At the r2SCAN+rVV10 level, a single Cr adatom at a densely packed step edge of Ni(100) shows an E_step − E_terrace (adatom at the lower step edge) of -0.431 eV.

At the rev-vdW-DF2 level, the step CH3CH(CH3)OH* → CH3CH(CH2)OH* + H* on p-cymene-precovered Ru(0001) (0.6 p-cymene/nm²) (1.59 nm² cell, cymene: p-cymene) (remark: this method missed its lab check on clean surfaces' barriers) shows an activation energy from the adsorbed reactant of 0.69 eV.

At the PBEsol with a finer k-mesh on r2SCAN+rVV10 geometries level, a shorted metal-ferroelectric-metal structure of Pca2_1 ZrO2(001) with W-terminated WN(0001) as top and bottom electrodes (8 cation layers thick, NiAs-type WN strained to match the film, abrupt interfaces, single domain, polarization referenced to cubic fluorite) (remark: the same calculation in r2SCAN+rVV10 missed its lab check; the electrode is strained by up to 6.8%; includes any change in the interface's bonding) shows a change in the interfacial barrier E_C − E_F on ferroelectric switching (P away from minus toward the electrode) of -0.19 eV.

At the DFT-LDA level, Sr/Nb co-substituted HfO2 (monoclinic, P21/c) with cation fractions of 3.12% and 6.25%, respectively (stress-free, Hf29Nb2SrO64 SQS supercell, one configuration) (remark: not checked against measurements) shows an E − E_Pca2_1 of -42.9 meV per formula unit.

At the r2SCAN meta-GGA level, Te on O's site in alpha-Al2O3 (space group R-3c) (net spin 0 μB at charge +2 and 1 μB at charge +1) shows a mass-weighted lattice relaxation ΔQ between the +2 and +1 charge states of 2.54 amu^½ Å and a largest atom displacement on changing charge state, +2/+1 of 0.24 angstrom.

According to r2SCAN meta-GGA, Cu incorporated on the Si sublattice in 3C-SiC (net spin moment: 2 μB for charge -1, 1 μB for charge -2) (remark: the spin is unsure; such energies were too low in their lab check) has an optical ionization energy (vertical) for electron detrapping from charge -2 of 0.28 eV and a vertical emission energy for recombination of a valence band hole with the defect in charge state -2 of 1.44 eV.

According to rev-vdW-DF2, an ordered monolayer of C6H6O (R-OH → RO* + ½ H2, R = phenyl) on bare Ag(111) (3.97 molecules per nm², 2 per cell) (remark: this kind of calculation missed its lab check; such changes were mostly too negative) has an overlayer-induced change in work function ΔW of -0.08 eV.

According to r2SCAN meta-GGA, the O interstitial near the Al2O3/4H-SiC(0001) interface (interface 2, Al2O3 against the C face ((000-1)) of 4H-SiC, 5.0 Å into the 4H-SiC, bonded to 1 C and 2 Si when charged +2, to 3 Si when charged -2) (remark: one site in one model; one charge is only metastable; involves a charge that breaks a bond of the interface's own; the same calculation in HSE06 missed its lab check) has a -1/-2 CTL referenced to the 4H-SiC VBM of 2.61 eV.

According to RPBE//rev-vdW-DF2, the reaction Hf(CH3O)(MeCp)2(NH)* → Hf(CH3OH)(MeCp)2N* on Hf/N-terminated HfN(100) (remark: this method puts whole depositions too far uphill) has a reaction energy with each species adsorbed separately of 1.71 eV.

According to r2SCAN+rVV10, S substituting for O near the interface of amorphous SiO2 on single-layer MoS2 (4.1 Å into the amorphous SiO2 from interface 2, at a site bonded to 2 Si, Fermi level at the VBM of monolayer MoS2, against orthorhombic S8 and O2 molecules) (remark: one site in one model; not checked against measurements) has a formation energy (q = 0) of 3.34 eV.

According to r2SCAN+rVV10, the reaction Si2H6(g) + Cl* → SiH3* + SiH3Cl(g) (exchange with a surface group; the two bonds swap partners) at a surface Ge atom on Cl-covered Ge(001)-2×1 (2.56 nm² cell) has a Si-Ge bond length of the newly formed bond in the product of 2.39 angstrom.

According to rev-vdW-DF2, the reaction N2O* → N2* + O* on Rh(111) precovered with 1.9 (MeCp) per nm² (1.57 nm² cell) has a nitrogen-oxygen distance in the activated complex (bond being broken) of 1.56 angstrom, a magnitude of the TS imaginary frequency with the slab atoms held fixed of 474 cm^-1, a q_Bader(ads) at the TS of -0.84 e and a ZPE difference between transition state and initial state of -0.04 eV.

At the DFT (PBEsol) level, the band of the C-H stretch of CH3 bonded to N (the 2nd highest in wavenumber of 3 such; one mode per cell) at the reacting site before the step NMe2* + H* → HNMe2 (earlier: HNMe2 dissociates at a bond to H) on Ir(111) (clean) (cell area 1.0 nm²) (remark: not checked against measurements) shows an infrared intensity I_⊥ (per cell, field perpendicular to the surface plane) of 1.9 km/mol.

At the r2SCAN+rVV10 with HSE06 band edges level, Ti incorporated on the Cd sublattice in Mg3CdTe4 (space group P-43m) (alloy with ordered site occupancies) (remark: spin-orbit coupling matters here, and is left out; less sure for a partly filled d or f shell; the host's gap may be too narrow; this method missed its lab check) shows an E(+/2+) - E_VBM of 0.48 eV, an E_CBM - E(+/2+) of 2.27 eV, an E(0/+) - E_VBM of 1.28 eV and an E_CBM - E(0/+) of 1.48 eV.

According to r2SCAN+rVV10, the reaction H(g) → H(surface) on H-covered ZrN(100) at a coverage of 2.4 H atoms/nm², starting from the clean surface (0.84 nm² surface cell) (remark: not checked against measurements) has a cumulative average reaction energy up to this coverage, starting from zero of -2.56 eV.

According to r2SCAN with a full core hole, an O atom (neighbours Zn at 1.92 Å (which has 3 O), In at 2.06 Å (6 O), In at 2.09 Å (4 O); 2.63 Å from the defect) at an O vacancy (charge +2; the missing O was bonded to 3 In; nearest metals In at 2.4 Å, In at 2.5 Å, Zn at 2.8 Å, In at 3.2 Å and In at 3.4 Å) in amorphous In-Zn oxide (In:Zn = 2:1) (1 eV broadening, energy scale calibrated to ZnO's measured peak) (remark: such values missed their lab check; a learned potential made the glass) has an E_onset (O K-edge, σ = 0.25 Mb) of 531.27 eV, a centroid energy of the O K-edge absorption spectrum between 528 and 548 eV of 538.20 eV, an O K-edge NEXAFS peak position (1st of 3) of 533.1 eV, a position of the 2nd of 3 oxygen K-edge absorption peaks of 536.1 eV and an O K-edge XAS peak energy E_peak (3rd of 3) of 540.7 eV.